Computed values

At the RPBE//rev-vdW-DF2 level, SiCl2CH3 adsorbed on Mo(110) (remark: the same calculation in rev-vdW-DF2 missed its lab check; some starts fell apart, so it may be short-lived) shows a formation energy (against CH4(g), SiH4(g), HCl(g) and H2(g)) of -2.16 eV.